Relaxed structures from a DFT study of the aqueous cleavage of the Si-O bond of SiF3-OSiH3 (a cluster model of SiO2) by HF2⁻; 2 further explicit waters

They can include metastable forms and fragments. Learned potentials proposed many of the starting structures.

The reactants' complex (5 F, 8 H, 3 O and 2 Si atoms, charge -1, singlet), relaxed in B3LYP-D4 in a continuum of water:
18
pbc="F F F"
F -0.633 -2.769 1.112
Si -1.059 -1.258 0.874
F -2.587 -1.211 1.329
F -0.304 -0.353 1.932
O -0.979 -0.8 -0.635
Si -0.158 -0.633 -2.071
F 2.406 1.264 0.609
F 0.607 2.645 0.352
O 1.772 -1.308 0.344
O -1.987 2.074 0.738
H 0.801 0.485 -1.972
H 0.527 -1.9 -2.403
H -1.188 -0.332 -3.089
H 1.498 1.952 0.48
H 2.34 -1.7 -0.334
H 2.066 -0.368 0.417
H -2.1 1.957 1.692
H -1.025 2.254 0.624

The products' complex (5 F, 8 H, 3 O and 2 Si atoms, charge -1, singlet), relaxed in B3LYP-D4 in a continuum of water:
18
pbc="F F F"
F 2.781 -0.688 1.559
Si 1.485 -1.199 0.615
F 0.503 0.006 1.264
F 2.489 -2.262 -0.224
O -1.866 0.029 -0.63
Si -2.545 0.586 0.781
F 0.193 -1.63 -0.442
F 1.008 -2.351 1.733
O 2.003 0.115 -0.68
O 0.147 1.607 -1.735
H -3.942 0.955 0.449
H -1.846 1.794 1.281
H -2.538 -0.467 1.824
H 0.143 2.493 -1.338
H -1.134 -0.628 -0.536
H 1.282 0.706 -1.083
H 2.522 -0.248 -1.416
H -0.684 1.18 -1.423

An intermediate (5 F, 8 H, 3 O and 2 Si atoms, charge -1, singlet), relaxed in B3LYP-D4 in a continuum of water:
18
pbc="F F F"
F 3.052 -0.203 -0.744
Si 1.476 -0.814 -0.89
F 1.672 -0.895 -2.509
F 1.902 -2.093 0.033
O 0.827 0.547 -0.188
Si 1.53 1.981 0.287
F -0.07 -1.495 -1.072
F -3.414 1.453 -0.72
O -1.94 -2.276 0.786
O -1.791 0.462 0.8
H 0.415 2.832 0.761
H 2.489 1.763 1.394
H 2.204 2.638 -0.855
H -2.738 1.032 -0.102
H -1.208 -2.211 0.139
H -1.551 -2.707 1.563
H -1.965 -0.505 0.915
H -0.891 0.491 0.402

An intermediate (5 F, 8 H, 3 O and 2 Si atoms, charge -1, singlet), relaxed in B3LYP-D4 in a continuum of water:
18
pbc="F F F"
F 0.472 0.158 2.781
Si -0.529 0.639 1.512
F 0.634 1.729 0.977
F -1.616 -0.602 1.897
O 0.33 -0.666 0.414
Si 0.004 -2.323 0.402
F -1.497 1.034 0.151
F -1.324 1.77 2.46
O 1.62 0.189 -1.605
O -0.391 1.902 -2.172
H 1.024 -2.9 -0.502
H 0.161 -2.86 1.766
H -1.347 -2.592 -0.133
H -0.877 1.637 -1.36
H 0.903 -0.297 -0.365
H 2.422 0.685 -1.377
H 0.971 0.864 -1.937
H -0.961 1.634 -2.909

An intermediate (5 F, 8 H, 3 O and 2 Si atoms, charge -1, singlet), relaxed in B3LYP-D4 in a continuum of water:
18
pbc="F F F"
F -1.707 0.004 2.552
Si -0.428 -0.269 1.483
F 0.578 -0.886 2.674
F 0.13 1.302 1.71
O 0.755 -0.482 0.183
Si 1.002 -1.856 -0.716
F -1.058 -1.804 1.127
F 1.979 1.434 -0.646
O -1.613 0.422 0.117
O -0.542 2.217 -1.464
H -0.167 -2.186 -1.563
H 1.352 -3.016 0.135
H 2.154 -1.549 -1.601
H 0.418 2.085 -1.32
H -2.427 0.803 0.486
H -1.22 1.113 -0.509
H 1.483 0.64 -0.244
H -0.689 2.029 -2.404

An intermediate (5 F, 8 H, 3 O and 2 Si atoms, charge -1, singlet), relaxed in B3LYP-D4 in a continuum of water:
18
pbc="F F F"
F -0.676 2.606 0.424
Si -1.16 1.179 -0.378
F -1.21 1.967 -1.878
F -2.791 1.574 -0.097
O 0.483 0.669 -0.598
Si 1.901 1.288 -0.106
F -1.691 -0.304 -1.111
F -1.186 0.346 1.2
O 0.227 -1.684 1.479
O -0.307 -2.528 -0.783
H 2.983 0.36 -0.535
H 1.994 1.429 1.373
H 2.194 2.62 -0.705
H -0.336 -0.828 1.44
H -0.145 -2.257 2.174
H 0.061 -2.146 0.523
H 0.47 -2.571 -1.364
H -0.808 -1.718 -1.059

An intermediate (5 F, 8 H, 3 O and 2 Si atoms, charge -1, singlet), relaxed in B3LYP-D4 in a continuum of water:
18
pbc="F F F"
F -1.144 1.645 -0.88
Si -0.336 1.007 0.448
F 0.623 0.381 1.705
F 0.012 2.521 0.964
O -1.702 0.275 1.015
Si -2.055 -0.763 2.248
F -0.25 1.983 -4.255
F 0.582 0.14 -3.001
O 2.66 -1.333 0.097
O 0.704 0.207 -0.648
H -1.274 -2.018 2.127
H -1.787 -0.141 3.567
H -3.5 -1.078 2.145
H 0.093 1.217 -3.719
H 2.873 -1.971 -0.603
H 2.43 -1.877 0.868
H 1.453 -0.392 -0.32
H 0.618 0.198 -1.76

An intermediate (5 F, 8 H, 3 O and 2 Si atoms, charge -1, singlet), relaxed in B3LYP-D4 in a continuum of water:
18
pbc="F F F"
F -0.265 3.006 -0.762
Si -0.87 1.622 -0.132
F -2.318 2.42 0.23
F 0.657 0.88 -0.422
O -1.636 0.573 -1.149
Si -1.194 -0.695 -2.107
F 0.999 0.098 2.866
F 1.77 -3.388 0.11
O -0.653 1.277 1.508
O 2.223 -1.046 0.662
H -0.59 -1.785 -1.304
H -0.234 -0.263 -3.152
H -2.428 -1.194 -2.757
H 1.955 -0.827 1.577
H 0.336 0.582 2.292
H -1.374 1.588 2.079
H 1.69 -0.42 0.126
H 1.933 -2.428 0.337

An intermediate (5 F, 8 H, 3 O and 2 Si atoms, charge -1, singlet), relaxed in B3LYP-D4 in a continuum of water:
18
pbc="F F F"
F -0.993 1.754 -0.833
Si -0.263 1.008 0.483
F 0.619 0.266 1.734
F 0.109 2.473 1.112
O -1.677 0.296 0.95
Si -2.127 -0.727 2.165
F -0.72 1.624 -4.284
F 0.804 0.35 -2.972
O 2.721 -1.35 0.102
O 0.798 0.247 -0.619
H -1.408 -2.02 2.068
H -1.876 -0.121 3.495
H -3.581 -0.966 2.006
H -0.092 1.098 -3.722
H 2.865 -2.039 -0.567
H 2.523 -1.835 0.92
H 1.527 -0.379 -0.299
H 0.77 0.322 -1.737

An intermediate (5 F, 8 H, 3 O and 2 Si atoms, charge -1, singlet), relaxed in B3LYP-D4 in a continuum of water:
18
pbc="F F F"
F -1.568 -0.484 -1.571
Si -0.874 0.237 -0.227
F -1.777 1.635 -0.374
F -1.971 -0.46 0.824
O 0.489 0.823 -1.057
Si 0.849 1.069 -2.632
F 0.04 -2.456 2.401
F -0.091 -0.437 3.461
O 0.135 -1.385 0.063
O -0.065 0.945 1.338
H 1.044 -0.214 -3.357
H 2.117 1.839 -2.693
H -0.211 1.844 -3.329
H -0.086 0.428 2.208
H 1.074 -1.31 -0.175
H 0.082 -1.854 0.951
H 0.84 1.268 1.196
H -0.027 -1.487 2.974
